Formula  Space group  Functional  c-axis hole effective mass [m_e]  Effective hole mass parallel to b [m_e]
C₆H₁₀N₂Na₂O₁₀S₂Zn  #14  r²SCAN+rVV10  6.5  7.7